First-principles data

According to r2SCAN+rVV10, tetragonal LaCaP (No. 139) has a mean Bader charge (Ca) of 1.14 e, a mean Bader charge (La) of 1.15 e and a mean Bader charge (P) of -2.02 e. According to r2SCAN, hexagonal Sn₃PdCa₃Ge₂ (No. 189) has a mean Bader charge (Ca) of 1.38 e, a mean Bader charge (Pd) of -0.93 e, a mean Bader charge (Sn) of -0.22 e and a mean Bader charge (Ge) of -1.26 e. At the r2SCAN level, tetragonal Pt₃PdLa₂As₄ (No. 115) shows a mean Bader charge (La) of 1.68 e, a mean Bader charge (Pd) of -0.35 e, a mean Bader charge (Pt) of -0.80 e and a mean Bader charge (As) of -0.15 e. At the r2SCAN level, orthorhombic Pt₅Pd₅Sr₂ (No. 47) shows a mean Bader charge (Sr) of 1.46 e, a mean Bader charge (Pd) of -0.16 e and a mean Bader charge (Pt) of -0.42 e. According to r2SCAN, orthorhombic InAu₃Ca₄ (No. 47) has a mean Bader charge (Ca) of 1.37 e, a mean Bader charge (Au) of -1.43 e and a mean Bader charge (In) of -1.18 e. According to r2SCAN, Sr6NiGa (Amm2) has a mean Bader charge (Sr) of 0.47 e, a mean Bader charge (Ni) of -1.50 e and a mean Bader charge (Ga) of -1.31 e. At the r2SCAN level, Ca2InGa (P4/mmm) shows a mean Bader charge (Ca) of 1.31 e, a mean Bader charge (In) of -1.32 e and a mean Bader charge (Ga) of -1.29 e. According to r2SCAN+rVV10, tetragonal Pd₂SI₂ (No. 141) has a mean Bader charge (Pd) of 0.30 e, a mean Bader charge (S) of -0.40 e and a mean Bader charge (I) of -0.10 e. At the r2SCAN+U+rVV10 level, Tl3VBr6 (P21/c) shows a mean Bader charge (Tl) of 0.70 e, a mean Bader charge (V) of 1.64 e and a mean Bader charge (Br) of -0.62 e. According to r2SCAN, Hf6PdIn2 (P-62m) has a mean Bader charge (Hf) of 0.88 e, a mean Bader charge (Pd) of -2.27 e and a mean Bader charge (In) of -1.49 e. According to r2SCAN+rVV10, In2SnBi (Pmmn) has a mean Bader charge (In) of 0.18 e, a mean Bader charge (Sn) of -0.10 e and a mean Bader charge (Bi) of -0.26 e. At the r2SCAN level, cubic InZn₂ (No. 227) shows a mean Bader charge (Zn) of -0.06 e and a mean Bader charge (In) of 0.13 e.